Calculated properties

α-cristobalite SiO2(101) with a single-silanol density of 4.9 nm⁻², band of the Si-O stretch of OH bonded to Ga and Si (mixed with the motion of the slab's own bonds; one mode per cell) at the reacting site after the step O-H* + GaMe3 → O-GaMe2* + CH4, 1.6 nm² cell by DFT (PBEsol) (remark: not checked against measurements; the product may have lower forms; rough, from few k-points) -> infrared intensity per cell, sum of the two in-plane polarizations 200 km/mol